Computed values

| crystal | space group | system | functional | remark | result |
|---|---|---|---|---|---|
| NbMoSSe3 | P3m1, #156 | - | rev-vdW-DF2 | doubtful | density of states N(E) averaged over approximately EF ± 0.4 eV 0.418 states/eV per atom |
| arsenopyrite-type cobalt diantimonide(001) surface | - | film thickness 8.6 Å | DFT-PBEsol | - | mean distance to the closest neighbouring atom 2.449 Å; slab thickness d between the centres of the outermost atoms 6.694 Å; smallest interatomic separation 2.416 Å |
| SrCa3Pb12 | Im-3m | - | PET-OMAD-S (machine-learned potential) | - | transverse elastic wave velocity in the polycrystal 1.248 km s⁻¹; θD from elastic constants 135.4 K |
| YLu3O6 | R3, #146 | - | DFT-PBEsol | - | K0 158 GPa |